Computed values

r2SCAN meta-GGA predicts that SrTiO [P-3m1] has a crystallographic density D$_x$ of 4.78 g cm⁻³, a signed distance to the hull of all other phases (positive above) of 472 meV per atom, a cohesive energy of the solid of 4.64 eV atom⁻¹ and a density of states at the Fermi energy of 0.54 per eV per atom.

r2SCAN meta-GGA gives TiCrAs [Pnma] a crystallographic density D$_x$ of 6.47 g cm⁻³, a signed distance to the hull of all other phases (positive above) of 48 meV per atom, a cohesive energy of the solid of 4.34 eV atom⁻¹ and a density of states at the Fermi energy of 0.24 per eV per atom.

r2SCAN meta-GGA gives NiZnP$_2$ [P-3m1] a net spin moment of 0.00 μB per atom.

r2SCAN meta-GGA gives Pd$_3$B$_7$O$_{13}$Br [R3] an average volume per atom of 9.6 Å3/atom.